We ran scalar-relativistic CCSD(T) on the Kr + Pt system (two neutral atoms in free space) (lowest electronic state found, head-on collision, by centre-of-mass energy) (remark: not checked against measurements; lacks spin-orbit coupling, which matters here) and found that its minimum interatomic separation R_min in a collision at 1 eV is 2.025 Å, its minimum interatomic separation R_min in a collision at 3 eV is 1.878 Å, its minimum interatomic separation R_min in a collision at 10 eV is 1.669 Å, its minimum interatomic separation R_min in a collision at 30 eV is 1.444 Å and its minimum interatomic separation R_min in a collision at 100 eV is 1.180 Å.
When the Cl + La system (two neutral atoms in free space) (lowest electronic state found, head-on collision, by centre-of-mass energy) is calculated with scalar-relativistic CCSD(T) (remark: not checked against measurements), the minimum interatomic separation R_min in a collision at 1000 eV is 0.591 Å and the minimum interatomic separation R_min in a collision at 3000 eV is 0.4024 Å.
When the Se + I system (two neutral atoms in free space) (lowest electronic state found, head-on collision, by centre-of-mass energy) is calculated with scalar-relativistic r²SCAN (remark: not checked against measurements), the minimum interatomic separation R_min in a collision at 1 eV is 1.963 Å, the minimum interatomic separation R_min in a collision at 3 eV is 1.880 Å, the minimum interatomic separation R_min in a collision at 10 eV is 1.709 Å, the minimum interatomic separation R_min in a collision at 30 eV is 1.485 Å, the minimum interatomic separation R_min in a collision at 100 eV is 1.189 Å and the minimum interatomic separation R_min in a collision at 300 eV is 0.925 Å.
When the Co + Br system (two neutral atoms in free space) (lowest electronic state found, head-on collision, by centre-of-mass energy) is calculated with scalar-relativistic CCSD(T) (remark: not checked against measurements), the minimum interatomic separation R_min in a collision at 1000 eV is 0.570 Å.
When the Ba + Pt system (two neutral atoms in free space) (lowest electronic state found, head-on collision, by centre-of-mass energy) is calculated with scalar-relativistic CCSD(T) (remark: not checked against measurements), the minimum interatomic separation R_min in a collision at 300 eV is 1.029 Å and the minimum interatomic separation R_min in a collision at 3000 eV is 0.572 Å.
We ran scalar-relativistic MP2 on the Fe + Y system (two neutral atoms in free space) (lowest electronic state found, head-on collision, by centre-of-mass energy) (remark: not checked against measurements; far from CCSD(T), as second order isn't enough) and found that its minimum interatomic separation R_min in a collision at 30 eV is 1.201 Å.
When the H + Se system (two neutral atoms in free space) (lowest electronic state found, head-on collision, by centre-of-mass energy) is calculated with scalar-relativistic r²SCAN (remark: not checked against measurements), the minimum interatomic separation R_min in a collision at 1 eV is 1.035 Å, the minimum interatomic separation R_min in a collision at 3 eV is 0.977 Å, the minimum interatomic separation R_min in a collision at 10 eV is 0.852 Å, the minimum interatomic separation R_min in a collision at 30 eV is 0.681 Å, the minimum interatomic separation R_min in a collision at 100 eV is 0.462 Å and the minimum interatomic separation R_min in a collision at 300 eV is 0.2948 Å.
When an isolated pair of neutral Na and Ta atoms (lowest electronic state found, head-on collision, by centre-of-mass energy) is calculated with scalar-relativistic LDA (remark: not checked against measurements; lacks spin-orbit coupling, which matters here), the minimum interatomic separation R_min in a collision at 1 eV is 2.047 Å, the minimum interatomic separation R_min in a collision at 3 eV is 1.827 Å, the minimum interatomic separation R_min in a collision at 10 eV is 1.524 Å, the minimum interatomic separation R_min in a collision at 30 eV is 1.263 Å and the minimum interatomic separation R_min in a collision at 100 eV is 0.974 Å.
We ran scalar-relativistic Hartree-Fock on the N + Cd system (two neutral atoms in free space) (lowest electronic state found, head-on collision, by centre-of-mass energy) (remark: not checked against measurements) and found that its minimum interatomic separation R_min in a collision at 1000 eV is 0.4409 Å and its minimum interatomic separation R_min in a collision at 3000 eV is 0.2835 Å.
When the Ti + Pb system (two neutral atoms in free space) (lowest electronic state found, head-on collision, by centre-of-mass energy) is calculated with scalar-relativistic MP2 (remark: not checked against measurements; lacks spin-orbit coupling, which matters here), the minimum interatomic separation R_min in a collision at 1 eV is 1.987 Å, the minimum interatomic separation R_min in a collision at 3 eV is 1.880 Å, the minimum interatomic separation R_min in a collision at 30 eV is 1.467 Å and the minimum interatomic separation R_min in a collision at 100 eV is 1.160 Å.
When an isolated pair of neutral Sc and Rb atoms (lowest electronic state found, head-on collision, by centre-of-mass energy) is calculated with scalar-relativistic Hartree-Fock (remark: not checked against measurements), the minimum interatomic separation R_min in a collision at 1000 eV is 0.556 Å and the minimum interatomic separation R_min in a collision at 3000 eV is 0.3835 Å.
When the Sr + La system (two neutral atoms in free space) (lowest electronic state found, head-on collision, by centre-of-mass energy) is calculated with scalar-relativistic CCSD(T) (remark: not checked against measurements), the minimum interatomic separation R_min in a collision at 10 eV is 1.948 Å, the minimum interatomic separation R_min in a collision at 30 eV is 1.626 Å, the minimum interatomic separation R_min in a collision at 100 eV is 1.277 Å, the minimum interatomic separation R_min in a collision at 300 eV is 0.976 Å and the minimum interatomic separation R_min in a collision at 1000 eV is 0.704 Å.
We ran scalar-relativistic PBE0 on the S + Ba system (two neutral atoms in free space) (lowest electronic state found, head-on collision, by centre-of-mass energy) (remark: not checked against measurements) and found that its minimum interatomic separation R_min in a collision at 1 eV is 1.883 Å, its minimum interatomic separation R_min in a collision at 3 eV is 1.815 Å, its minimum interatomic separation R_min in a collision at 10 eV is 1.654 Å, its minimum interatomic separation R_min in a collision at 30 eV is 1.428 Å, its minimum interatomic separation R_min in a collision at 100 eV is 1.136 Å and its minimum interatomic separation R_min in a collision at 300 eV is 0.845 Å.
We ran scalar-relativistic LDA on the S + K system (two neutral atoms in free space) (lowest electronic state found, head-on collision, by centre-of-mass energy) (remark: not checked against measurements) and found that its minimum interatomic separation R_min in a collision at 1000 eV is 0.4437 Å and its minimum interatomic separation R_min in a collision at 3000 eV is 0.2844 Å.
We ran scalar-relativistic LDA on the Sc + Mn system (two neutral atoms in free space) (lowest electronic state found, head-on collision, by centre-of-mass energy) (remark: not checked against measurements) and found that its minimum interatomic separation R_min in a collision at 1 eV is 1.426 Å, its minimum interatomic separation R_min in a collision at 3 eV is 1.369 Å, its minimum interatomic separation R_min in a collision at 10 eV is 1.250 Å, its minimum interatomic separation R_min in a collision at 30 eV is 1.092 Å, its minimum interatomic separation R_min in a collision at 100 eV is 0.878 Å and its minimum interatomic separation R_min in a collision at 300 eV is 0.688 Å.
We ran scalar-relativistic LDA on the Co + Ag system (two neutral atoms in free space) (lowest electronic state found, head-on collision, by centre-of-mass energy) (remark: not checked against measurements) and found that its minimum interatomic separation R_min in a collision at 1000 eV is 0.606 Å and its minimum interatomic separation R_min in a collision at 3000 eV is 0.4336 Å.
We ran scalar-relativistic CCSD(T) on the Nb + Re system (two neutral atoms in free space) (lowest electronic state found, head-on collision, by centre-of-mass energy) (remark: not checked against measurements; less sure, as one determinant describes the pair poorly) and found that its minimum interatomic separation R_min in a collision at 300 eV is 0.939 Å.
When the B + Hf system (two neutral atoms in free space) (lowest electronic state found, head-on collision, by centre-of-mass energy) is calculated with scalar-relativistic MP2 (remark: not checked against measurements; lacks spin-orbit coupling, which matters here; less sure, as one determinant describes the pair poorly), the minimum interatomic separation R_min in a collision at 1 eV is 1.517 Å and the minimum interatomic separation R_min in a collision at 10 eV is 1.262 Å.
When the O + Sr system (two neutral atoms in free space) (lowest electronic state found, head-on collision, by centre-of-mass energy) is calculated with scalar-relativistic CCSD(T) (remark: not checked against measurements), the minimum interatomic separation R_min in a collision at 1 eV is 1.452 Å, the minimum interatomic separation R_min in a collision at 3 eV is 1.389 Å, the minimum interatomic separation R_min in a collision at 10 eV is 1.249 Å, the minimum interatomic separation R_min in a collision at 30 eV is 1.064 Å, the minimum interatomic separation R_min in a collision at 100 eV is 0.846 Å and the minimum interatomic separation R_min in a collision at 300 eV is 0.643 Å.
We ran scalar-relativistic CCSD(T) on the Fe + Hf system (two neutral atoms in free space) (lowest electronic state found, head-on collision, by centre-of-mass energy) (remark: not checked against measurements) and found that its minimum interatomic separation R_min in a collision at 300 eV is 0.834 Å.
We ran scalar-relativistic Hartree-Fock on an isolated pair of neutral Rh and Pb atoms (lowest electronic state found, head-on collision, by centre-of-mass energy) (remark: not checked against measurements) and found that its minimum interatomic separation R_min in a collision at 1000 eV is 0.756 Å and its minimum interatomic separation R_min in a collision at 3000 eV is 0.554 Å.
We ran scalar-relativistic ωB97M-V on an isolated pair of neutral Sb and Bi atoms (lowest electronic state found, head-on collision, by centre-of-mass energy) (remark: not checked against measurements; lacks spin-orbit coupling, which matters here) and found that its minimum interatomic separation R_min in a collision at 1 eV is 2.077 Å, its minimum interatomic separation R_min in a collision at 3 eV is 1.994 Å, its minimum interatomic separation R_min in a collision at 10 eV is 1.821 Å, its minimum interatomic separation R_min in a collision at 30 eV is 1.592 Å and its minimum interatomic separation R_min in a collision at 100 eV is 1.305 Å.
When an isolated pair of neutral Cr and Mn atoms (lowest electronic state found, head-on collision, by centre-of-mass energy) is calculated with scalar-relativistic ωB97M-V (remark: not checked against measurements), the minimum interatomic separation R_min in a collision at 1000 eV is 0.509 Å and the minimum interatomic separation R_min in a collision at 3000 eV is 0.3456 Å.
We ran scalar-relativistic ωB97M-V on the Ge + Pt system (two neutral atoms in free space) (lowest electronic state found, head-on collision, by centre-of-mass energy) (remark: not checked against measurements; lacks spin-orbit coupling, which matters here) and found that its minimum interatomic separation R_min in a collision at 1 eV is 1.714 Å, its minimum interatomic separation R_min in a collision at 3 eV is 1.664 Å, its minimum interatomic separation R_min in a collision at 10 eV is 1.546 Å, its minimum interatomic separation R_min in a collision at 30 eV is 1.375 Å, its minimum interatomic separation R_min in a collision at 100 eV is 1.141 Å and its minimum interatomic separation R_min in a collision at 300 eV is 0.908 Å.
We ran scalar-relativistic r²SCAN on the Ar + Ru system (two neutral atoms in free space) (lowest electronic state found, head-on collision, by centre-of-mass energy) (remark: not checked against measurements) and found that its minimum interatomic separation R_min in a collision at 1000 eV is 0.563 Å and its minimum interatomic separation R_min in a collision at 3000 eV is 0.3853 Å.
When the Cu + Sn system (two neutral atoms in free space) (lowest electronic state found, head-on collision, by centre-of-mass energy) is calculated with scalar-relativistic ωB97M-V (remark: not checked against measurements), the minimum interatomic separation R_min in a collision at 1 eV is 1.875 Å, the minimum interatomic separation R_min in a collision at 3 eV is 1.773 Å, the minimum interatomic separation R_min in a collision at 10 eV is 1.585 Å, the minimum interatomic separation R_min in a collision at 30 eV is 1.358 Å, the minimum interatomic separation R_min in a collision at 100 eV is 1.102 Å and the minimum interatomic separation R_min in a collision at 300 eV is 0.868 Å.
When the Fe + Pt system (two neutral atoms in free space) (lowest electronic state found, head-on collision, by centre-of-mass energy) is calculated with scalar-relativistic r²SCAN (remark: not checked against measurements), the minimum interatomic separation R_min in a collision at 300 eV is 0.859 Å, the minimum interatomic separation R_min in a collision at 1000 eV is 0.648 Å and the minimum interatomic separation R_min in a collision at 3000 eV is 0.4715 Å.
When the Br + W system (two neutral atoms in free space) (lowest electronic state found, head-on collision, by centre-of-mass energy) is calculated with scalar-relativistic ωB97M-V (remark: not checked against measurements; lacks spin-orbit coupling, which matters here), the minimum interatomic separation R_min in a collision at 1 eV is 1.865 Å, the minimum interatomic separation R_min in a collision at 3 eV is 1.792 Å, the minimum interatomic separation R_min in a collision at 10 eV is 1.640 Å, the minimum interatomic separation R_min in a collision at 30 eV is 1.434 Å and the minimum interatomic separation R_min in a collision at 100 eV is 1.167 Å.
When the S + Sc system (two neutral atoms in free space) (lowest electronic state found, head-on collision, by centre-of-mass energy) is calculated with scalar-relativistic MP2 (remark: not checked against measurements; less sure, as one determinant describes the pair poorly), the minimum interatomic separation R_min in a collision at 10 eV is 1.427 Å.
We ran scalar-relativistic MP2 on the Ti + V system (two neutral atoms in free space) (lowest electronic state found, head-on collision, by centre-of-mass energy) (remark: not checked against measurements; far from CCSD(T), as second order isn't enough) and found that its minimum interatomic separation R_min in a collision at 1 eV is 1.355 Å, its minimum interatomic separation R_min in a collision at 3 eV is 1.331 Å, its minimum interatomic separation R_min in a collision at 10 eV is 1.244 Å and its minimum interatomic separation R_min in a collision at 30 eV is 1.099 Å.
We ran scalar-relativistic PBE0 on the F + Si system (two neutral atoms in free space) (lowest electronic state found, head-on collision, by centre-of-mass energy) (remark: not checked against measurements) and found that its minimum interatomic separation R_min in a collision at 1 eV is 1.183 Å, its minimum interatomic separation R_min in a collision at 3 eV is 1.148 Å, its minimum interatomic separation R_min in a collision at 10 eV is 1.063 Å, its minimum interatomic separation R_min in a collision at 30 eV is 0.934 Å, its minimum interatomic separation R_min in a collision at 100 eV is 0.749 Å and its minimum interatomic separation R_min in a collision at 300 eV is 0.521 Å.
We ran scalar-relativistic r²SCAN on the Cr + Nb system (two neutral atoms in free space) (lowest electronic state found, head-on collision, by centre-of-mass energy) (remark: not checked against measurements) and found that its minimum interatomic separation R_min in a collision at 1000 eV is 0.585 Å and its minimum interatomic separation R_min in a collision at 3000 eV is 0.4047 Å.